Calculated properties

When PdPtSbBi (space group P3m1) is calculated with MACE-MPA-0 (machine-learned potential), the cell volume per atom is 22.4 Å³ per atom. When CuRu2P2I2 (space group F-43m) is calculated with DFT-PBE, the unit-cell parameter a is 10.62 Å, the calculated density is 6.440 g/cc, the mean NN distance is 2.372 Å, the minimum first-shell coordination distance d_min of P is 2.312 Å and the first-shell P bond distance (max.) is 2.424 Å. When CoPdCuIn intermetallic (space group F-43m) (constrained to the CoNiCuIn lattice) is calculated with DFT (LDA), the average v_F is 3.298 10⁵ m/s and the largest local spin magnetic moment μ_spin is 0.000 μ_B. We ran DFT-PBEsol on the gallium aluminum sulfide GaAlS3 (space group Cc) (-0.75% biaxial strain parallel to (001)) (remark: doubtful) and found that its hole effective mass (harmonic mean over directions) is 0.864 mₑ. When Zn2SeTe (space group R3m) (+1% biaxial strain in the (0001) plane) is calculated with DFT-PBEsol, the cell volume per atom is 25.5 Å³ per atom. We ran DFT-r2SCAN on Ti2NiAl5 (space group P2) (at 16 GPa) and found that its cell volume per atom is 13.5 Å³ per atom. We ran DFT-PBE on CdB2ZrO6 (space group R-3) (+1% biaxial strain parallel to (0001)) and found that its hole effective mass (harmonic mean over directions) is 1.235 mₑ, its strain-induced change in total energy is 1.638 meV atom⁻¹ and its mean in-plane stress σ_∥ (positive = tensile) is 2.524 GPa. When the tantalum niobium vanadium nitride TaNbVN3 (space group P-6) (+1% biaxial strain parallel to (11-20)) is calculated with DFT-PBEsol, the calculated energy band gap is 0.00 eV.